Sn₃TeSSe₄, nanosheet
functional: DFT-r2SCAN
mixing enthalpy ΔH_mix with respect to Sn₃S₂Se₄ and Sn₃Te₂Se₄ in the same 2D structure: 14.28 meV atom⁻¹